Formula  Symmetry  System  Method  Work function φ [eV]  experiment
SrRh₂Ge₂(101) surface  I4/mmm  3.9 Å slab  GGA-PBE  4.42  -
tungsten monophosphide (WP)  P6̄m2  (112̄0)-oriented surface, 9.6 Å slab  PW91  4.76  -
ordered Hf₀.₅Zr₀.₅C(101̄0) surface  R3̄m  5.7 Å slab  GGA-PBEsol  3.99  -
IrPtSi2  P21/m  (010) surface, 5.3 Å film  GGA-PBEsol  4.90  -
lanthanum rhodium oxide (LaRhO₃)  Pnma  (001)-oriented surface, 8.1 Å slab  GGA-PBEsol  4.22  -
CoAgAl₂(110) surface  P4/mmm  6.1 Å slab  LDA  4.78  -
CoAl₄(001) surface  I4/m  7.5 Å slab  optB88-vdW  3.98  -
metallic silver (Ag)  -  (110)-oriented surface, 4.4 Å slab  GGA-PBE  4.28  work function 4.1 eV (single crystal, (110) face, recommended from several methods)